Simulation summary

crystal; system; functional; remark; result
bare Cu(100); ordered monolayer of the thiol C18H38S (R-SH → RS* + ½ H2, R = octadecyl), 4.51 molecules per nm², 2 per cell; optB88-vdW on rev-vdW-DF2 geometries; "this kind of calculation missed its lab check; without the metal adatoms that real thiolates bind; such changes were mostly too negative; noisy by about 0.05 eV"; overlayer-induced change in work function ΔW -1.84 eV
W(110) (clean surface); ordered monolayer of the carboxylic acid C12H24O3 (R-COOH → RCOO* + ½ H2, R = 11-hydroxyundecyl), molecules packed at 3.54 per nm², 1 to a cell; BEEF-vdW on rev-vdW-DF2 geometries; "this kind of calculation missed its lab check; such changes were mostly too negative; a carboxylate has bent over, and binds through its carbon too"; overlayer-induced change in work function ΔW -1.60 eV
pristine (0001) face of the α polymorph of Al2O3; ordered monolayer of the thiol C12H10S (R-SH → RS* + H*, R = biphenyl-4-yl, H* on a surface anion), molecules packed at 3.41 per nm², 2 to a cell; optB88-vdW on rev-vdW-DF2 geometries; "this kind of calculation missed its lab check; such changes were mostly too negative"; WF shift vs. uncoated substrate (flat-band vacuum-level step) 0.59 eV